First-principles data

vdW-DF3-opt1 run on Cu9Al4 (P-43m), neutral Al vacancy (11-fold site), 52-atom cell finished: density of states within about 0.4 eV of the Fermi level = 0.239 states/eV per atom
PBEsol run on Zr5Sb4 (P63/mcm), Hf substituting for Zr (7-fold site), 5% Hf finished: density of states within about 0.4 eV of the Fermi level = 0.588 states/eV per atom
vdW-DF2 run on orthorhombic YCu3Al2 (Cmcm, orthorhombic), Zr substitutional on Y, 1 in every 4 substituted finished: density of states within about 0.4 eV of the Fermi level = 0.462 states/eV per atom
optB88-vdW run on trigonal AuCu5Sn6 (P-3m1, trigonal), Sb substitutional on Sn (site 2 of 3), 5.56% Sb substitution finished: density of states within about 0.4 eV of the Fermi level = 0.369 states/eV per atom